Calculated properties

rhombohedral AlAsPd6Sr2 in R-3m
functional: r2SCAN
Pd–As nearest-neighbor distance: 2.42 angstrom
Pd–Al nearest-neighbor distance: 2.46 angstrom
Sr–Pd nearest-neighbor distance: 3.21 angstrom

SrPdAuAl2 in P4/nmm
functional: r2SCAN
C_abs/V of a small sphere in water (400–700 nm): 30 μm²/μm³
C_abs/V of a small sphere in water (700–1350 nm): 3.5 μm²/μm³

tetragonal CoRu4Sc5 in P4/mmm
functional: r2SCAN
bare intraband plasma frequency ħω_p: 5.65 eV
lowest of the three principal unscreened plasma energies: 4.28 eV
lowest plasmon energy: 11.42 eV
percentage of solar radiation absorbed by an opaque slab: 42 %
daylight transmission at 10 nm thickness: 34 %
width of the hyperbolic frequency range: 0.00 eV

orthorhombic AuHgNaS2 in Pccm
functional: r²SCAN+rVV10
mean Bader basin volume V_Bader of Na: 9.3 Å³
mean Bader basin volume V_Bader of Hg: 24.0 Å³
mean Bader basin volume V_Bader of Au: 28.8 Å³
mean Bader basin volume V_Bader of S: 27.2 Å³

Y4MgTe5 in I4/m
functional: r²SCAN+rVV10
average volume per atom: 28.4 Å³/atom

monoclinic Br12Pb5Sn in C2/m
functional: r²SCAN+rVV10
energy above hull (E_hull): 42 meV per atom
cohesion energy: 3.02 eV/atom
density ρ: 5.59 g/cm^3
energy of formation including the spin-orbit interaction: -0.895 eV/atom

Y6Rh2O in P21/c
functional: r2SCAN
Drude plasma energy ħΩ_p: 1.58 eV
RMS Fermi velocity: 1.81 ×10⁵ m/s
interconnect figure of merit ρλ: 38.8 ×10⁻¹⁶ Ω m²
ħω_p,min: 1.38 eV
maximum plasma frequency: 1.71 eV
ρλ along the most favorable axis: 34.4 ×10⁻¹⁶ Ω m²

monoclinic Ca2O6RhSc in P21/c
functional: r2SCAN
number of 3d electrons per scandium atom in filled states: 1.3
centre of gravity of the occupied Sc 3d states with respect to the Fermi energy: -3.39 eV
number of 4d electrons per rhodium atom in filled states: 6.7
centre of gravity of the occupied Rh 4d states with respect to the Fermi energy: -4.41 eV
number of 2p electrons per oxygen atom in filled states: 5.0
centre of gravity of the occupied O 2p states with respect to the Fermi energy: -2.93 eV

Ag2Co2F7 in I41/amd
functional: r²SCAN+U
Ag-4d N(EF) per eV per Ag atom: 0.96
Co-3d N(EF) per eV per Co atom: 1.18
F-2p N(EF) per eV per F atom: 0.16

tetragonal FeO6PtSn in P42nm
functional: r²SCAN+U
Pt–O nearest-neighbor distance: 1.95 angstrom
Fe–O nearest-neighbor distance: 1.99 angstrom
Sn–O nearest-neighbor distance: 2.04 angstrom

TiCuZnIn in Pmmm
functional: r2SCAN
average QTAIM charge of Ti: 1.22 e
average QTAIM charge of Cu: -0.55 e
average QTAIM charge of Zn: -0.38 e
average QTAIM charge of In: -0.29 e

AmTiSi3O9 in P-6c2
functional: r²SCAN+U
number of 6d electrons per americium atom in filled states: 0.7
centre of gravity of the occupied Am 6d states with respect to the Fermi energy: -6.19 eV
number of 5f electrons per americium atom in filled states: 6.8
centre of gravity of the occupied Am 5f states with respect to the Fermi energy: -0.29 eV
number of 3d electrons per titanium atom in filled states: 1.9
centre of gravity of the occupied Ti 3d states with respect to the Fermi energy: -6.46 eV

orthorhombic CoF6NaRb2 in Immm
functional: r²SCAN+U
electron effective mass along a: 12 m₀

trigonal ordered MoSe1.5S0.5 in P3m1
functional: r²SCAN+SOC
VB spin splitting: 0.00 meV
CB spin splitting: 13 meV

rhombohedral Cl6NaPb2Tl in R3
functional: r²SCAN+rVV10 shifted to the HSE06 gap
ordinary index no at 589 nm (E ⊥ c): 2.03
refractive index n in the crystallographic c direction at λ = 589 nm: 2.00

tetragonal CuMgSi2Sr in I-4m2
functional: r2SCAN
average QTAIM charge of Sr: 1.35 e
average QTAIM charge of Mg: 1.55 e
average QTAIM charge of Cu: -0.33 e
average QTAIM charge of Si: -1.28 e

LaY4Bi5 in Immm
functional: r²SCAN+rVV10
Y–Bi nearest-neighbor distance: 3.14 angstrom
La–Bi nearest-neighbor distance: 3.18 angstrom

orthorhombic ordered W0.25Mo0.75Cr in Pmmm
functional: r2SCAN
modulus of rigidity: 125 GPa
elastic modulus (E): 320 GPa
negative ratio of transverse to axial strain: 0.28
density ρ: 10.3 g/cm^3
inverse volume compressibility: 242 GPa
universal anisotropy index A^U: 0.31

orthorhombic Mg3Ni2Si3 in Cmcm
functional: r2SCAN
E_f: -0.35 eV/atom

LaMo2SbO9 in C2/c
functional: r2SCAN
elastic constant C11: 101 GPa
elastic constant C12: 31.9 GPa
elastic constant C13: 26.3 GPa
elastic constant C22: 54.4 GPa
elastic constant C23: 30.9 GPa
elastic constant C33: 58.8 GPa

orthorhombic Au2CuMn in Pmmn
functional: r2SCAN
Vzz(Mn): 0.74 ×10²¹ V/m²
quadrupole asymmetry parameter for manganese: 0.21
absolute value of the nuclear quadrupole coupling constant of manganese: 5.93 MHz
position of the highest-frequency peak in the manganese NQR spectrum: 1.76 MHz
Vzz(Cu): 1.22 ×10²¹ V/m²
quadrupole asymmetry parameter for copper: 0.31

tetragonal MgNi4Sn6 in I-42m
functional: r2SCAN
average interband ε₂ between 800 and 2500 nm: 49

C7H12O10PbS in P-1
functional: r²SCAN+rVV10
first-order pressure coefficient of the electronic gap: -37.7 meV/GPa
calculated hydrostatic deformation potential of the gap (dE_g/dlnV): 1.14 eV
calculated volume deformation potential of the minimum direct band gap: 0.15 eV
inverse volume compressibility: 30.2 GPa

Rb3Nd2TbO6 in C2/m
functional: r2SCAN
remark: 4f levels left out
energy above hull (E_hull): 4 meV per atom
density ρ: 6.03 g/cm^3

orthorhombic Er7Ni2Te2 in Imm2
functional: r2SCAN
Vzz(Ni): 5.63 ×10²¹ V/m²
quadrupole asymmetry parameter for nickel: 0.08
absolute value of the nuclear quadrupole coupling constant of nickel: 22.1 MHz
position of the highest-frequency peak in the nickel NQR spectrum: 11.0 MHz

tetragonal CuGaZn6 in P4/mmm
functional: r2SCAN
C_abs/V of a small sphere in water (400–700 nm): 8.1 μm²/μm³
C_abs/V of a small sphere in water (700–1350 nm): 0.59 μm²/μm³

monoclinic AmNi4O8 in C2/m
functional: HSE06
calculated smallest valence-to-conduction band separation at the same k-point: 1.65 eV

C4H8N10O4 in P21/c
functional: r²SCAN+rVV10
energy above hull (E_hull): 210 meV per atom
cohesion energy: 4.52 eV/atom
density ρ: 1.79 g/cm^3

olivine GeInLiO4
functional: r2SCAN
ratio of bulk to shear moduli (K/G): 1.82
longitudinal wave speed cL: 5.84 km s⁻¹
S-wave velocity VS: 3.29 km s⁻¹
Debye sound velocity vD: 3.66 km s⁻¹
characteristic Debye temperature Θ: 480 K
glass limit of κ_lat: 1.3 W/mK

monoclinic MoO8ScSr4 in P2/m
functional: r²SCAN+U
number of 3d electrons per scandium atom in filled states: 1.3
VBM-referenced center of mass of the occupied Sc 3d partial DOS: -3.79 eV
number of 4d electrons per molybdenum atom in filled states: 3.5
VBM-referenced center of mass of the occupied Mo 4d partial DOS: -5.13 eV
number of 2p electrons per oxygen atom in filled states: 5.1
VBM-referenced center of mass of the occupied O 2p partial DOS: -3.18 eV

Ba2CuMgMn2F14 in P-1
functional: r²SCAN+U
VB effective density of states at 300 K: 5.5e+20 cm^-3
VB1–VB2 splitting in the spin channel of the VBM: 0.12 eV
energy spacing ΔE between the α- and β-spin valence-band tops: 0.93 eV

orthorhombic Ca2Ga3Zn5 in Ibam
functional: r2SCAN
number of 3d electrons per zinc atom in filled states: 10
centre of gravity of the occupied Zn 3d states with respect to the Fermi energy: -7.50 eV
number of 4s electrons per gallium atom in filled states: 1.6
centre of gravity of the occupied Ga 4s states with respect to the Fermi energy: -6.41 eV
number of 4p electrons per gallium atom in filled states: 3.4
centre of gravity of the occupied Ga 4p states with respect to the Fermi energy: -2.52 eV